Au in Im-3m, (110) surface, 11.5 Å film
functional: PBE+D3(BJ)
DOS within ~0.2 eV of E$_{F}$: 0.307 states/eV per atom

In$_{2}$GeSiO$_{7}$ in Cm, Al replacing Ge (Al$_{\mathrm{Ge}}$), 1 out of 4
functional: AM05
total magnetic moment per cell: 1 μ_B
maximum site-projected spin moment: 0.329 μ_B

ordered In$_{0.5}$Al$_{0.5}$Sb in P-4m2, ε$_{biaxial}$ = -2.25%, strain plane (001)
functional: DFT (PBEsol)
lattice constant a: 4.372 Å
lattice constant c: 6.494 Å

Zr$_{2}$CSe in R-3m
functional: DFT (PBE)
remark: doubtful: it includes the strain energy of another functional's geometry
E$_{form}$: -1.18 eV per atom